{"formula": "alpha-Al2O3", "sg": "R-3c", "case": "N on O's site next to Y on Al's site, charge 0, spin 1/2, about C1 symmetry, nucleus: O with 3 Al at 1.81 to 1.96 Å and 1 Y at 2.06 Å, 4.22 Å from the atom with the most spin", "xc": "r²SCAN on HSE06 geometries", "remark": "in a test radical the isotropic part was over 25% off the all-electron value", "isotropic ¹⁷O HFCC [MHz]": -4.83, "axial component of the ¹⁷O hyperfine tensor, (A∥ − A_iso)/2 [MHz]": -3.21}
{"formula": "monoclinic O2Zr", "sg": "P21/c, no. 14", "case": "defect pair of Cl at the O position and Sr at the Zr position, most favourable atomic arrangement for each defect charge", "xc": "r2SCAN", "remark": "not checked against measurements", "lowest eigenvalue of the elastic dipole tensor in charge state -1, with the Fermi level at the VBM (positive for lattice expansion) [eV]": 8.9, "P_2 (principal elastic dipole components ordered P_1 ≤ P_2 ≤ P_3, positive = expansive), q = -1, E_F = E_VBM [eV]": 22.9, "largest principal elastic dipole component, q = -1, Fermi level referenced to and set at the VBM (positive sign for lattice dilation) [eV]": 37.5}
{"formula": "adsorbed NH2NH on Me-amd-precovered (3.1 nm⁻²) Ru(0001)", "case": "1.59 nm² cell, Me-amd: N,N'-dimethylacetamidinate", "xc": "rev-vdW-DF2", "remark": "this method missed its lab check on clean surfaces; the clean surface's cell may differ in width", "weakening of adsorption relative to the clean surface (positive if weaker) [eV]": 0.90}
{"formula": "amorphous In-Ga-O with In:Ga = 2:1", "case": "O atom (bonded to 2 In and 1 Ga; 2.43 Å from the defect) at an O vacancy (charge +2; the missing O was bonded to 4 In; nearest metals In at 1.8 Å, In at 2.3 Å, In at 2.5 Å, In at 2.8 Å and Ga at 3.5 Å)", "xc": "HSE06 on r²SCAN geometries", "remark": "such values missed their lab check; a learned potential made the glass; includes a lasting rearrangement of the glass", "C_Q(¹⁷O) [MHz]": 4.60}
{"formula": "undercoordinated In with one dangling bond, two bonds to P and one to O near the interface of Al2O3-capped, In-terminated InP(001)", "case": "0.4 Å into the InP from interface 2, the lower cation-terminated (001) face of InP against Al2O3, total charge +1, reaction: In-H + H on an anion → bare In + H2", "xc": "r²SCAN + harmonic transition-state theory", "remark": "one path at one site in one model; only H's modes are counted; no tunnelling; not checked against measurements", "hydrogen-to-deuterium isotope effect on the forward reaction rate at 125 °C": 1.9, "hydrogen-to-deuterium isotope effect on the forward reaction rate at 400 °C": 1.6, "ratio of reverse rate constants for H and D, k_r(H)/k_r(D), at 125 °C": 1.8, "ratio of reverse rate constants for H and D, k_r(H)/k_r(D), at 400 °C": 1.8}
{"formula": "zircon-type HfO4Si", "case": "vanadium at the Hf position, most favourable atomic arrangement for each defect charge", "xc": "HSE06", "remark": "the supercell may bias an open shell's anisotropy; not checked against measurements", "ΔE_f (q = -2, E_F = E_VBM) at a hydrostatic volume change ΔV/V_0 = -1.5% [meV]": 114, "ΔE_f (q = -2, E_F = E_VBM) at a hydrostatic volume change ΔV/V_0 = +1.5% [meV]": -131, "E_form(ε_biax = -2%) − E_form(ε_biax = 0), (001) plane, q = -2, E_F = E_V [meV]": 39, "E_form(ε_biax = +2%) − E_form(ε_biax = 0), (001) plane, q = -2, E_F = E_V [meV]": -156, "formation energy at -1% strain under [100] uniaxial stress relative to the unstrained crystal, charge state -2, energetically most favourable orientation, Fermi level at the valence band maximum [meV]": 6, "formation energy at +1% strain under [100] uniaxial stress relative to the unstrained crystal, charge state -2, energetically most favourable orientation, Fermi level at the valence band maximum [meV]": -34}
{"formula": "protolytic elimination of CH3OH from TaH2(CH3O)3 + H2 to form TaH3(CH3O)2 in the gas phase", "xc": "transition-state theory with Eckart tunneling on ωB97M-V//ωB97X-D3(BJ)", "remark": "this method missed its lab check on rates", "base-10 logarithm of the high-pressure-limit probability of reaction per collision at 100 °C": -19.6, "base-10 logarithm of the high-pressure-limit probability of reaction per collision at 200 °C": -16.3, "base-10 logarithm of the high-pressure-limit probability of reaction per collision at 300 °C": -14.1, "base-10 logarithm of the high-pressure-limit probability of reaction per collision at 400 °C": -12.5}
{"formula": "MeCp-precovered Ir(111) (1.9 ligands/nm²) with adsorbed CH3O", "case": "1.61 nm² of surface per periodic cell", "xc": "optB88-vdW//rev-vdW-DF2", "remark": "the same calculation in rev-vdW-DF2 missed its lab check on clean surfaces; the clean surface's cell may differ in width", "weakening of adsorption relative to the clean surface (positive if weaker) [eV]": -0.05}
{"formula": "hydroxylated α-cristobalite SiO2(101) with 4.9 single silanols per nm²", "case": "etch step (*O)3Si(OH) + HF(g) + HF(g) → (*O)3SiF + HF(g) + H2O(g) (HF replacing OH, with a second HF as the proton's relay), simulation cell with a 1.63 nm² cross-section parallel to the surface", "xc": "transition-state theory on ωB97M-V//r²SCAN+rVV10 with a CCSD(T) cluster correction", "remark": "r2SCAN+rVV10 missed its lab check on barriers", "log10 of the unimolecular rate constant in s⁻¹ at 25 °C, adsorbed state to transition state": -7.3, "log10 of the unimolecular rate constant in s⁻¹ at 250 °C, adsorbed state to transition state": 0.8, "log10 of the unimolecular rate constant in s⁻¹ at 600 °C, adsorbed state to transition state": 5.1}
{"formula": "wurtzite GaN", "sg": "P63mc", "case": "interstitial Cl, charge +1, no free-carrier scattering, 1e20 defects/cm³, averaged over directions", "xc": "PBEsol (partly with r²SCAN force constants) + T-matrix and Boltzmann transport", "remark": "the same calculation in r2SCAN missed its lab check on dopants that give free carriers; the defect's scattering is probably a little low", "lattice contribution to thermal conductivity at room temperature including boundary scattering with L_b = 20 nm [W/(m·K)]": 14.6, "lattice contribution to thermal conductivity at room temperature including boundary scattering with L_b = 100 nm [W/(m·K)]": 28.5, "lattice contribution to thermal conductivity at room temperature including boundary scattering with L_b = 1000 nm [W/(m·K)]": 44.5}
{"formula": "perfect crystal of CsCl-type RhAl", "case": "uniaxial tensile strain perpendicular to (111) at 0 K, no Poisson contraction or shear, minimal cell precluding slip, positive in tension", "xc": "r2SCAN", "normal stress at 30% elongation [GPa]": 31.0, "normal stress at 33% elongation [GPa]": 30.5, "normal stress at 36% elongation [GPa]": 30.0}
{"formula": "amorphous indium gallium zinc oxide with an atomic ratio of In:Ga:Zn = 1:3:6", "case": "Ga atom (bonded to 4 O at 1.80 to 1.87 Å), defect-free quenched configuration #8", "xc": "r²SCAN with semicore states", "remark": "such values missed their lab check; a learned potential made the glass", "⁷¹Ga QCC (C_Q) [MHz]": 28.7}
{"formula": "ordered ZnSe0.25S0.75", "sg": "P-43m, no. 215", "case": "Au at the Zn position, atomically ordered alloy, each species in equilibrium with its pure elemental phase", "xc": "r²SCAN with HSE06 band edges", "remark": "not checked against measurements", "energy of defect formation with the Fermi level at the gap centre [eV]": 2.56, "thermodynamically stable charge state at E_F = E_VBM + E_g/2 [e]": -1}
{"formula": "Fd-3m diamond doped to a level of 5.5×10²¹/cm³ by replacing 3.12% of its C with Sn", "case": "periodic dopants in charge state q = 0, undoped lattice parameters from r2SCAN", "xc": "r2SCAN", "remark": "not checked against measurements", "computed lattice-strain contribution to the doping-induced band gap change [eV]": -0.225}
{"formula": "Mn substituting for Cu at the coincidence interface of Al-terminated θ-CuAl2(001) with Ti(0001)", "case": "solute replacing Cu at its most open site, area per solute 1.08 nm², 3:15 surface unit-cell matching, misorientation 15°, Ti ε = 0.1% / -3.6%", "xc": "r2SCAN", "remark": "not checked against measurements; an idealized interface, with no sites tried inside the Ti; the partner has distorted; the host has moments that may be an artifact; the interface was relaxed in a higher electronic state", "segregation energy relative to a substitutional site in bulk CuAl2 (negative = favorable segregation) [eV]": -0.30}
{"formula": "SiH2Br2* → SiH2Br* + Br* on the Si-terminated Mo5Si3(110) surface", "xc": "optB88-vdW//rev-vdW-DF2", "remark": "not checked against measurements", "reaction energy with each species adsorbed separately [eV]": -1.17}
{"formula": "amorphous InGaZnO4 with a low mass density of 5.24 g cm⁻³", "case": "O atom (neighbours Ga at 1.84 Å (which has 3 O), Zn at 1.99 Å (4 O), In at 2.04 Å (4 O); 3.5 Å from the defect) at an O vacancy holding one H (charge 0; as H on metal; the missing O was bonded to 2 In, 1 Ga and 1 Zn; nearest metals Zn at 1.7 Å, Ga at 1.9 Å, In at 2.3 Å, In at 2.6 Å and In at 3.9 Å)", "xc": "LAK on r²SCAN geometries", "remark": "not checked against measurements; a learned potential made the glass; this form is never the stable one in HSE06", "¹⁷O isotropic hyperfine coupling constant [MHz]": -70.5, "principal value of A(¹⁷O) with the smallest magnitude [MHz]": -57.9, "oxygen-17 principal hyperfine parameter A of intermediate magnitude [MHz]": -58.6, "principal ¹⁷O HFCC (largest in magnitude) [MHz]": -95.0}
{"formula": "amorphous In-Ga-Zn oxide (In:Ga:Zn = 1:4:1)", "case": "O atom (bonded to 2 Ga and 2 Zn; 3.05 Å from the defect) at an O vacancy holding one H (charge +1; as H on metal; the missing O was bonded to 1 In, 2 Ga and 1 Zn; nearest metals Ga at 1.8 Å, In at 2.3 Å, Ga at 2.8 Å, Zn at 2.9 Å and Zn at 3.2 Å)", "xc": "LAK on r²SCAN geometries", "remark": "such values missed their lab check; a learned potential made the glass", "C_Q(¹⁷O) [MHz]": 3.93}
{"formula": "excess sulfur atom in a-Ti35Si22N43", "case": "lowest-energy site, averaged over cells", "xc": "r2SCAN", "remark": "a most stable site has a host atom moved to another place, and a lower one may have been missed; a learned potential made the glass", "distance from S to the nearest host atom [Å]": 2.43, "coordination of S": 4.7}
{"formula": "HfO2(001) (monoclinic, clean surface)", "case": "surface Hf atom (bonded to 5 O, and to F and C of the adsorbate; 1.4 Å below the adsorbate-free surface's top heavy atom) beside reacted hexafluorobutadiene (split into C4F4 (on Hf and O) and 2 × F (on Hf)), 0.95 nm⁻² coverage", "xc": "r²SCAN+rVV10", "remark": "the surface is metastable, as it has a lower form; other products may be lower", "smallest bond length d(Hf–O) [Å]": 2.04, "longest Hf-O bond distance [Å]": 2.43, "r(Hf_surf–F_ads) [Å]": 2.11, "r(Hf_surf–C_ads) [Å]": 2.34}
{"formula": "SiCl4* on Si-terminated tetragonal WSi2(112) with Br* preadsorbed at 6.4 nm⁻²", "case": "1.24 nm² of surface per periodic cell", "xc": "r²SCAN+rVV10//rev-vdW-DF2", "remark": "the same calculation in rev-vdW-DF2 missed its lab check on clean surfaces; the surface itself rearranges; the layer rearranges into a lower form than its reference; the layer has a lower arrangement that the search missed", "energy of adsorption (negative = exothermic) [eV]": -0.30, "weakening of adsorption relative to the clean surface (positive if weaker) [eV]": 0.13}
{"formula": "substitutional Hf on a top-layer N site of the TiN(100) surface", "case": "structural relaxation displaces hafnium from the site", "xc": "RPBE on rescaled rev-vdW-DF2 geometries", "remark": "the same calculation in rev-vdW-DF2 missed its lab check on pure metals; metastable, as the impurity lies lower away from the site", "substitution energy of Hf for N, Hf from solid Hf, N returned to gaseous NH3 minus 3/2 H2 [eV]": 4.71, "energy change on moving the impurity to this site from an equivalent site 4.3 Å below the surface [eV]": -5.71}
{"formula": "MgF2(110) slab", "case": "reaction Mg(dmae)* + F* + Hdmae(g) → Mg(dmae)2* + HF(g) (dmae = 2-dimethylaminoethoxide) at a top Mg atom (originally bonded to 5 F), simulation cell with a 1.58 nm² cross-section parallel to the surface", "xc": "ωB97M-V//r²SCAN+rVV10", "remark": "not checked against measurements; a state may be metastable", "energy change on ligand uptake [eV]": 0.07}
{"formula": "the intermediate in the aqueous oxidation of the Si-Si bond of Si(OH)3-SiH2OH (a cluster model of silicon) by peracetic acid", "case": "3 further explicit waters, etchant at 1 mol/L, multistep oxidation; at this point: with the bond whole", "xc": "B3LYP-D4/C-PCM", "Si–Si_LG distance (LG: leaving group) [Å]": 2.346}
{"formula": "periclase (MgO)", "case": "Ge at the Mg position, total magnetic moment 1 μB for q = +1 and 0 μB for q = 0", "xc": "DD-r²SCAN", "remark": "one charge is never the lowest (negative U)", "(+1/0) donor level above the valence band [eV]": 4.92, "(+1/0) donor level below the conduction band [eV]": 3.71}
{"formula": "amorphous In-Ga-O with In:Ga = 1:2", "case": "O atom (neighbours Ga at 1.86 Å (which has 4 O), Ga at 1.98 Å (4 O), In at 2.14 Å (6 O); 3.08 Å from the defect) at an O vacancy holding one H (charge 0; as H on metal; the missing O was bonded to 1 In and 2 Ga; nearest metals Ga at 1.7 Å, Ga at 1.9 Å, Ga at 3.0 Å, Ga at 3.2 Å and In at 3.3 Å)", "xc": "r2SCAN", "remark": "not checked against measurements; a learned potential made the glass; it may ionize in a larger cell; this form is never the stable one in HSE06", "¹⁷O isotropic hyperfine coupling constant [MHz]": -86.0, "principal value of A(¹⁷O) with the smallest magnitude [MHz]": -72.0, "oxygen-17 principal hyperfine parameter A of intermediate magnitude [MHz]": -72.0, "principal ¹⁷O HFCC (largest in magnitude) [MHz]": -114}
{"formula": "rutile SnO2", "sg": "P42/mnm", "case": "N on O's site next to Zn on Sn's site, charge -2, spin 1/2, about C2v symmetry, nucleus: Sn with 6 O at 2.02 to 2.07 Å, 4.72 Å from the atom with the most spin", "xc": "DD-PBE0 on HSE06 geometries", "spin-up minus spin-down electron count in the atom's Voronoi cell [electrons]": -0.001}
{"formula": "an intermediate of the gas-phase abstraction RhCl3 + GeH3 → RhCl2 + GeH3Cl", "case": "doublet, with both the old and the new bonds", "xc": "ωB97X-D3(BJ)", "remark": "a ground state's spin is unsure", "molar entropy at 298 K and 1 bar referenced to the isolated reactants [J/(mol K)]": -146.4}
{"formula": "Si(001)-(2×1), bare except at the reaction site", "case": "reaction SiH2Cl* → SiHCl* + H* (decomposition of an adsorbed fragment; the group's H moves to a surface Si atom that is three or more bonds from its site, and its Si atom bonds to a surface Si atom that is two bonds from its site) at the two atoms of one dimer (Si-SiH2Cl and Ge-Cl), cell cross-section 2.36 nm² parallel to the surface", "xc": "rev-vdW-DF2//r²SCAN+rVV10", "remark": "not checked against measurements; a bare dimer is flat rather than buckled in some state; the reference surface relaxed to a lower form", "reaction energy (ΔE_rxn) [eV]": -0.26}
{"formula": "hydroxylated wurtzite ZnO(10-10) with 3.0 terminal OH, 3.0 bridging OH and 3.0 H2O per nm²", "case": "reaction O-H* + AlMe2(OiPr) → O-AlMe(OiPr)* + CH4 (first ligand exchange), cell cross-section 1.34 nm² parallel to the surface", "xc": "r²SCAN+rVV10", "remark": "not checked against measurements", "E_ads of the unreacted molecule (negative = bound) [eV]": -2.22, "net reaction energy including product desorption, from separated reactants to separated products [eV]": -1.86, "reaction energy for the lowest-energy site found, between separated reactants and separated products [eV]": -3.50, "ΔE_rxn from the separated reactants to the adsorbed products, prior to desorption [eV]": -2.15, "desorption energy of the gaseous product [eV]": 0.29}
{"formula": "Ga7AlAs8", "sg": "F-43m", "case": "Sb on Ga's site, an ordered alloy, on the 4a site with 4 As neighbours at a mean 2.46 Å", "xc": "HSE06", "remark": "a further charge may be stable", "most positive stable charge state [e]": 2, "minimum stable charge state [e]": 0.00}
{"formula": "Si", "sg": "Fd-3m, no. 227", "case": "substitutional Ni on the Si site at a perfect screw dislocation, Burgers vector 1/2⟨110⟩, line along ⟨110⟩, core structure: glide set, reconstructed with a double period, one defect per 15.4 Å of line", "xc": "r2SCAN", "remark": "this method missed its lab check", "E_b to the dislocation (E_b > 0 attractive), E_F − E_VBM = 0.21 eV [eV]": 1.49, "E_b to the dislocation (E_b > 0 attractive), E_F − E_VBM = 0.57 eV [eV]": 1.34}